DFT results

compound  symmetry  theory  mean atomic volume [Å3/atom]
Y2AgSe  Cmcm  PET-OMAD-S (machine-learned potential)  24
Cd2HgTe3  Cmc21  PET-OMAD-S (machine-learned potential)  34
Ti2CSb  P63/mmc, #194  GGA-PBEsol  15
Zn2CdO3  Cmc21  GGA-PBEsol  13
Ba2CuAu3P8  C2, #5  MACE-MPA-0 (machine-learned potential)  23
NbCuAl  I4mm, #107  PET-OMat-S (machine-learned potential)  15
Ni3GaC  R-3m, #166  r²SCAN  11
Fe3AuN  Pm-3m, #221  r²SCAN  12